Simulation summary

ωB97M-V/C-PCM//B3LYP-D4 gives the aqueous oxidation of the Si-Ge bond of Si(GeH3)(OH)F-GeH3 (a cluster model of SiGe) by HO2⁻ (3 further explicit waters, etchant at 1 mol/L, multistep oxidation) (remark: this method missed its lab check) a Gibbs energy of the reactant complex relative to the separated reactants (25 °C) of -29.6 kJ/mol, a Gibbs energy of the first transition state relative to the separated reactants (Si-O forms and 2 H transfers, 25 °C) of 10.5 kJ/mol, a Gibbs energy of the first intermediate relative to the separated reactants (adduct, 25 °C) of -35.5 kJ/mol, a Gibbs energy of the second transition state relative to the separated reactants (Si-Ge breaks, 25 °C) of -28.9 kJ/mol, a Gibbs energy of the second intermediate relative to the separated reactants (with the bond broken and a new group on the center, 25 °C) of -45.6 kJ/mol and a Gibbs energy of the third transition state relative to the separated reactants (Ge-O forms, O-O breaks and H transfer, 25 °C) of -2.3 kJ/mol.
GGA-PBEsol predicts that randomly placed interstitial O atoms in Mo3Si (trimolybdenum silicide) (space group Pm-3n, #223) (N_defects/N_sites = 12.0/100) (remark: the interstitials may not be on their most stable site) has a root-mean-square displacement of the atoms from their lattice sites of 0.22 Å, a largest principal strain against the perfect crystal at equal volume (in any cell, uncertain by up to 2 points) of 1.4 %, a mean number of Si neighbors of an interstitial of 1 and a mean number of Mo neighbors of an interstitial of 3.5.
HSE06 predicts that the point defect Os_Si in 4H-silicon carbide (4H polytype, charge +2, spin 1, on the quasi-cubic site of Si, about C3v symmetry, nucleus: Si with 4 C at 1.87 to 1.94 Å, 3.16 Å from the atom with the most spin, mean of 9 alike) (remark: the isotropic part lacks core polarization) has a principal ²⁹Si hyperfine value (smallest in size) of -13.8 MHz, a principal ²⁹Si hyperfine value (middle in size) of -14.0 MHz and a principal ²⁹Si hyperfine value (largest in size) of -22.2 MHz.
BEEF-vdW on rescaled rev-vdW-DF2 geometries predicts that diffusion of subsurface N toward the Al-terminated NiAl(100) surface (N coverage 1.5 nm⁻², lowest-energy subsurface site (depth ≤ 2.15 Å) → lowest-energy adsorption site) (remark: not checked against measurements) has an overall barrier (without zero-point energy) of 0.27 eV.
G0W0@ωB97X-D3(BJ)//ωB97X-D3(BJ) predicts that gaseous c-C5F10 (name: decafluorocyclopentane) has a binding energy of occupied level 1 (counted from the highest, with levels of like energy grouped) of 13.2 eV, a binding energy of occupied level 2 (counted from the highest, with levels of like energy grouped) of 15.4 eV, a binding energy of occupied level 3 (counted from the highest, with levels of like energy grouped) of 16.1 eV, a binding energy of occupied level 4 (counted from the highest, with levels of like energy grouped) of 16.4 eV, a binding energy of occupied level 5 (counted from the highest, with levels of like energy grouped) of 17.0 eV and a binding energy of occupied level 6 (counted from the highest, with levels of like energy grouped) of 17.7 eV.
RPBE on r²SCAN geometries predicts that vacancy-mediated migration of Bi in RhAl (rhodium aluminide) (space group Pm-3m, #221) (occupying the Rh lattice site, associated with a missing Rh atom) (remark: not checked against measurements; may not be converged with the cell's size) has a solute-vacancy binding energy (positive if they attract) of 0.36 eV.
PBEsol on HSE06 geometries predicts that C_O-La_Hf in ordered Hf0.5Zr0.5O2 (space group Pc, #7) (polar orthorhombic phase, Hf and Zr in alternate (001) planes, charge 0, spin 1/2, on the O site with 2 Hf and 2 Zr at a mean 2.19 Å, about C1 symmetry, nucleus: La with 7 O at 2.29 to 2.79 Å and 1 C at 2.58 Å, part of the defect, 2.58 Å from the atom with the most spin) (remark: this charge is never the stable one) has a net spin on the atom (in its Voronoi cell) of 0.021 electrons.
r²SCAN+rVV10//rev-vdW-DF2 predicts that the Al(CH3)3 + RuF5 → Al(CH3)3F + RuF4 reaction with all species adsorbed on Al/Ru-terminated RuAl(110) (remark: the same calculation in rev-vdW-DF2 missed its lab check; only an estimate, as no saddle converged; the slab's lower magnetic state isn't used) has an activation barrier from the separately adsorbed reactants of 0.77 eV.
PBEsol on HSE06 geometries gives Ga on In's site next to N on O's site in bixbyite In2O3 (space group Ia-3) (charge +2, spin 1/2, on the In site with 6 O at a mean 2.19 Å, about C1 symmetry, nucleus: O with 1 N at 1.36 Å and 2 In at 2.26 to 2.34 Å, 1.36 Å from the atom with the most spin) an isotropic ¹⁷O hyperfine coupling a of -10.8 MHz, an axial ¹⁷O hyperfine coupling b (A∥ = a + 2b) of -38.5 MHz, a quadrupole coupling eQVzz/h of ¹⁷O of -10.4 MHz and a net spin on the atom (in its Voronoi cell) of 0.229 electrons.
PBEsol ΔSCF on HSE06 geometries gives an Al atom (bonded to 1 H at 1.67 Å and 4 O at 1.82 to 1.93 Å; bonded to the added H; 2.0 Å into the amorphous Al2O3 from the interface at the Ga face (0001) of GaN) at an O vacancy with added 2 H (charge 0; 0.7 Å into the amorphous Al2O3 from the interface at the Ga face (0001) of GaN) in a stack of Al2O3-on-GaN heterostructure with (0001) substrate orientation (remark: atoms' shifts narrowly missed their lab check; one small model of the interface; the glass has partly ordered; the frozen core made Al's shifts 12% off in test molecules) a core-level Al 2p binding-energy shift (relative to the same atom without the defect) of -0.15 eV, an initial-state part of the Al 2p shift (relative to the same atom without the defect) of 0.11 eV and a final-state (screening) part of the Al 2p shift (relative to the same atom without the defect) of -0.26 eV.
r²SCAN ΔSCF on r²SCAN+rVV10 geometries predicts that a surface Hf atom (bonded to 5 O, and to I of the adsorbate; 0.8 Å below the adsorbate-free surface's top heavy atom) beside reacted TiI4 (split into I3Ti (on Hf and O) and I (on Hf)) on clean m-HfO2(-111) (adsorbed at a surface density of 0.76 × 10¹⁴ per cm²) (remark: its lab check passed, but had no case like this; its calibration, in a metal, may not carry over; other products may be lower; less sure for a transition metal in a compound) has a core-level Hf 4f7/2 binding energy (from the vacuum level of the adsorbate-free surface, calibrated to one measured line) of 21.41 eV.
RPBE//r²SCAN+rVV10 gives the etch step (*Ge)(*GeH)2Ge(NH2) + HCl(g) → (*Ge)(*GeH)GeCl(NH2) + *GeH2 (HCl breaking the Ge-Ge chain bond) on H-terminated Ge(110) (one H per surface Ge atom) (1.36 nm² slab model) (remark: not checked against measurements; a proton is already shared or passed in the adsorbed state) an adsorption energy before reaction (negative if bound) of -0.29 eV.
rev-vdW-DF2 gives a bilayer of SnSSe (Se-Sn-S from the bottom) on SnS2 midway between AbC AbC and AbC BcA stacking (sites lettered from the bottom, anions in capitals, strained to a common lattice) (remark: not checked against measurements; sensitive to the choice of valence shells) an energy relative to AbC AbC stacking of 26.54 meV per unit cell and an interlayer spacing between the facing atomic planes of 3.151 Å.
TASK predicts that O-site N near the a-Al2O3/a-InGa3Zn2O8 interface (at a depth of 0.7 Å in amorphous Al2O3 from interface 1, 3-fold coordinated by Al) (remark: one site in one model; includes a wider rearrangement of the stack; not converged with the cell's size; the same calculation in HSE06 missed its lab check) has an effective correlation energy U (charge +1) of 0.78 eV and an effective correlation energy U (charge 0) of 0.46 eV.
r²SCAN+rVV10 predicts that the reaction Al(CH3)3(g) + NH2* → NH(Al(CH3)2)* + CH4(g) (exchange with a surface group; the two bonds swap partners) at a surface Al atom on otherwise H-covered AlN(0001) (H on three top atoms in four, a neighbouring Al bears H, 1.00 nm² cell) (remark: the surface rearranged as it relaxed) has a zero-point correction to the adsorption energy before reaction of 0.10 eV.
HSE06 gives an interstitial O2 molecule in amorphous Ga-Zn oxide (Ga:Zn = 1:1) (mean over sites beside voids) (remark: a learned potential made the glass; not checked against measurements, and a related check on crystals missed) an effective correlation energy U of 0.06 eV.